DFT results

According to GW (G0W0@r²SCAN), MgB2C2 (P-3m1) has a computed bandgap of 3.15 eV.
At the r2SCAN meta-GGA level, WAs6O12 (R-3) shows a computed bandgap of 2.66 eV.
According to r2SCAN meta-GGA, Os2TaAl (Fm-3m) has a computed bandgap of 0.00 eV.
At the HSE06 hybrid DFT level, carborundum (Pnma) shows a computed bandgap of 3.34 eV. As measured, SiC (phase not stated) has a band gap of 2.3 eV (298 K, one of two polymorphs).
At the r2SCAN meta-GGA level, Cu10Sb3 (P63/m) shows a computed bandgap of 0.00 eV.
At the DFT (PBEsol) level, LiCaCuAl (F-43m) shows a computed bandgap of 0.00 eV.
According to HSE06 with spin-orbit coupling, YCuS2 (Pnma) has a computed bandgap of 2.66 eV.
According to HSE06 hybrid DFT, Ag2InGaSe2S2 (C2) has a computed bandgap of 1.56 eV.
According to HSE06 hybrid DFT, Ac2AlP3 (Pnma) has a computed bandgap of 0.42 eV.
At the HSE06 hybrid DFT level, Al4Si33C36 (P3m1) shows a computed bandgap of 2.59 eV.
According to HSE06 hybrid DFT, Mg5OsTe36O78 (P3) has a computed bandgap of 1.38 eV.
At the HSE06 hybrid DFT level, (AsH3)(H2S)7(As4S4)4 (P1) shows a computed bandgap of 2.80 eV.